Calculated properties

r2SCAN meta-GGA run on orthorhombic Tb3GaO6 (space group Cmc2_1) finished: mean Bader basin volume V_Bader of Tb = 13.8 Å3, mean Bader basin volume V_Bader of Ga = 9.3 Å3, mean Bader basin volume V_Bader of O = 13.9 Å3
r2SCAN meta-GGA run on monoclinic Li3PaHf2Se6 (space group C2/m) finished: mean Bader basin volume V_Bader of Li = 3.9 Å3, mean Bader basin volume V_Bader of Pa = 21.1 Å3, mean Bader basin volume V_Bader of Hf = 14.8 Å3, mean Bader basin volume V_Bader of Se = 31.9 Å3